Calculated properties

According to PBEsol, the band of the O-H stretch of OH bonded to Al (3 modes per cell) on amorphous Al2O3 with 7.2 OH/nm² (1.1 nm² supercell) (remark: not checked against measurements; one small patch, and a learned potential made the glass; rough, from few k-points) has an infrared intensity (per cell, summed over both in-plane directions) of 63 km/mol.

According to RPBE//rev-vdW-DF2, BH2 adsorbed on Rh(111) precovered with 7.0 Cl per nm² (1.01 nm² cell) (remark: the same calculation in rev-vdW-DF2 missed its lab check on clean surfaces) has a formation energy (against BH3(g) and H2(g)) of -0.91 eV and a change in adsorption energy from the clean surface (positive if weaker) of 0.92 eV.

At the B2GP-PLYP-D3(BJ)//ωB97X-D3(BJ) level, the reaction IrI2(g) → IrI(g) + I(g) (remark: not checked against measurements; includes a large, rough spin-orbit shift) shows a bond dissociation energy at 0 K of 2.80 eV.

According to RPBE//rev-vdW-DF2, CH2C(C)CH2 adsorbed on θ-CuAl2(001) with Al termination (remark: the same calculation in rev-vdW-DF2 missed its lab check; the surface itself rearranges) has a formation energy (against CH4(g) and H2(g)) of 4.97 eV.

According to r2SCAN + SOC, MnP-type palladium monosilicide (remark: not checked against measurements) has an electron-phonon coupling constant λ of 0.368, a transport electron-phonon coupling constant λ_tr (along a) of 0.423, a transport electron-phonon coupling constant λ_tr (along b) of 0.445, a transport electron-phonon coupling constant λ_tr (along c) of 0.363 and a logarithmic average phonon energy ω_log of 16.9 meV.

At the PBEsol level, rutile-structured TiO2 with Ti-site Zr substitution (1 in 8 f.u.) ((110) film at -2% biaxial strain, space group Imm2) (remark: not checked against measurements; for one orientation of the dopants) shows a computed band gap of 1.98 eV.

At the r2SCAN+rVV10 level, OH/H-terminated Si(100)-(2×1), one OH and one H per dimer with the OH all on one side of the row, with 1.7 OH per nm² replaced by Cl (surface unit cell of 1.18 nm²) (remark: this method missed its lab check on level shifts) shows a shift of the vacuum level from the unmodified surface (against the potential deep in the slab) of 0.62 eV.

According to r2SCAN+rVV10, InCl3 adsorbed on a bare TiSi2 (C54) (001) slab (molecularly adsorbed at 0.64 per nm²) (remark: not checked against measurements; partly dissociated, with a bond stretched by over 18%; the thin slab distorts; counts from the monomer, though the vapour can be largely dimers; the surface is metastable, as it has a lower form; at best metastable, as a reacted form is lower in r2SCAN+rVV10) has an adsorption energy (negative if bound) of -3.77 eV.

At the LDA level, HfO2 (polar orthorhombic, Pca2_1) co-doped with Al on 3.12% and Sc on 3.12% of cation sites, with charge-compensating vacancies on 1.56% of the O sublattice (stress-free cell, one SQS of composition Hf30AlScO63, uniform +P to -P reversal, polar ↔ spacer layers) (remark: the same calculation in r2SCAN+rVV10 missed its lab check; another path to the same state is lower; real films switch at far lower fields) shows an intrinsic coercive field from the path's steepest slope (forward) of 20.0 MV/cm and an intrinsic coercive field from the path's steepest slope (backward) of 16.7 MV/cm.

According to rev-vdW-DF2//r2SCAN+rVV10, the etch reaction LaF3(s) + 2 HCOOH(g) → LaF(HCOO)2(g) + 2 HF(g) of bulk LaF3 (P-3c1) (remark: only r2SCAN+rVV10 has a lab check's verdict) has an overall reaction energy per atom removed of 3.78 eV.

According to PBE0-D3(BJ)//ωB97X-D3(BJ), gaseous C2H (name: ethynyl radical) (remark: this method's mean absolute error is over its lab check's limit) has an adiabatic electron affinity of 2.93 eV.

At the r2SCAN level, As_Si-C_Si in 4H-carborundum (P6_3mc) (4H polytype, charge +1, C1 symmetry, local vibrational mode: the 4th highest of 6 found about its light atoms, mostly of atoms other than the defect's C, in a phonon gap) (remark: the defect has a further local mode, which wasn't calculated) shows a share of the mode's kinetic energy (on a C 1.67 Å from the defect's C, the higher in share of 2 such) of 0.29, a share of the mode's kinetic energy (on a C 1.67 Å from the defect's C, the lower in share of 2 such) of 0.25, a share of the mode's kinetic energy (on the defect's C) of 0.09, a share of the mode's kinetic energy (on a C 1.68 Å from the defect's C) of 0.06 and a share of the mode's kinetic energy (on a nearby C) of 0.03.

According to LAK ΔSCF on r2SCAN geometries, an O atom (bonded to 3 Hf at 2.15 to 2.20 Å and 1 Ru at 2.17 Å; 2.2 Å into the amorphous HfO2 from the electrode's outer plane) in a stack of HfO2 (amorphous) between the (0001) faces of two ruthenium electrodes (remark: atoms' shifts narrowly missed their lab check; one small model of the interface; the stack has a lower, rebuilt form; the shift's zero is unsure by a few tenths of an eV) has a core-level O 1s binding-energy shift (relative to the mean line 3 to 5.5 Å from the metal in the amorphous HfO2) of -0.10 eV.

At the RPBE+D4 level, diffusion of the Sc vacancy along the coincidence interface of Al3Sc(111) with two sheets of graphene (3 surface cells on 16 of graphene, rotated 30°, with graphene strained by 1.8% and 1.8%) (remark: the same calculation in r2SCAN missed its lab check; an idealized interface) shows a migration barrier (along [10-1]) of 1.53 eV, a migration barrier (along [-12-1]) of 1.53 eV, a migration barrier in the easiest direction minus the bulk's of -2.05 eV and a migration barrier in the easiest direction minus the bulk's, plus the segregation energy of -2.05 eV.

According to scalar-relativistic r2SCAN, a neutral Ge atom interacting with a neutral Sr atom in vacuum (most stable electronic state found within the spin-unrestricted approach) has a net number of unpaired spins (1.3 Å apart) of 0.00, a net number of unpaired spins (1.4 Å apart) of 0.00, a net number of unpaired spins (1.5 Å apart) of 0.00, a net number of unpaired spins (1.6 Å apart) of 0.00, a net number of unpaired spins (1.8 Å apart) of 0.00 and a net number of unpaired spins (2 Å apart) of 0.00.

At the HSE06 level, polar orthorhombic (Pca21) Hf0.5Zr0.5O2 with V on 6.25% of the cation sites and N on 3.12% of the anion sites (stress-free, one quasi-random Hf15Zr15V2O62N2 cell) (remark: not checked against measurements) shows a computed band gap (counting any defect levels) of 3.91 eV.

According to PBEsol, S at the Σ27 (115)[1-10] symmetric tilt grain boundary in fcc Cu (1.0 solute atoms per nm²) (remark: the same calculation in r2SCAN missed its lab check; may depend on the cell's size) has a segregation energy from its most stable site in bulk Cu (negative if bound) (most stable site) of -0.33 eV.

At the r2SCAN level, Mo Σ7 (321)[-111] symmetric tilt GB (bcc) containing Ta (substitutional at a Mo site 3.3 Å from the GB plane, one solute per 0.93 nm²) (remark: this method missed its lab check) shows a segregation energy from a substitutional site in bulk Mo (negative if bound) of 0.10 eV.

At the CCSD(T)//ωB97X-D3(BJ) level, the gas-phase EI fragmentation pathway SeO2Br + e⁻ → SeOBr + O⁺ + 2e⁻ (remark: not checked against measurements) shows a thermochemical threshold energy at 0 K of 16.01 eV.

According to one-shot HSE06 on r2SCAN+rVV10 orbitals and geometries, a free-standing (110) film of 8 cation layers cut from polar orthorhombic (Pca21) ZrO2 (polar axis c, at +1.5% biaxial strain, bare) (remark: this method missed its lab check; the k-mesh can miss a band edge) has an ionisation energy (from the bulk band edge, mean of both faces) of 6.86 eV.

According to HSE06 on r2SCAN geometries, an O atom (bonded to 4 In; 3.27 Å from the defect) at an O vacancy (charge +2; the missing O was bonded to 3 In; nearest metals In at 2.5 Å, In at 2.7 Å, In at 2.8 Å, In at 2.9 Å and In at 3.6 Å) in In2O3 in the amorphous state (remark: such values missed their lab check; a learned potential made the glass) has a quadrupole coupling C_Q of ¹⁷O of -2.24 MHz.

At the r2SCAN level, an O atom (bonded to 1 In, 1 Ga and 2 Zn; 3.30 Å from the defect) at interstitial H (charge +1; as a hydroxyl; nearest metals In at 2.6 Å, Zn at 2.6 Å, In at 2.6 Å, In at 2.6 Å and In at 2.7 Å) in amorphous In-Ga-Zn-O (In:Ga:Zn = 5:1:3) (remark: such values missed their lab check; a learned potential made the glass; the sign means little, as η is near 1) shows a quadrupole coupling C_Q of ¹⁷O of -2.09 MHz and a field-gradient asymmetry η of 0.91.

At the r2SCAN+rVV10 level, Ru(EtCp)2 adsorbed on bare W(110) (molecularly adsorbed at 0.88 per nm²) (remark: this method missed its lab check; partly dissociated, with a bond stretched by over 18%) shows an adsorption energy (negative if bound) of -3.70 eV.

According to ωB97M-V/C-PCM//B3LYP-D4 with no outer waters, ligand exchange in water ([Cu(H3SiO4)(H2O)5]⁺ + H3SiO4⁻ ⇄ [Cu(H3SiO4)2(H2O)4] + H2O) (ligand, in any protonation state: silicate) (remark: the same calculation in ωB97M-V/SMD missed its lab check) has a log10 of the binding constant at 25 °C of 13.1.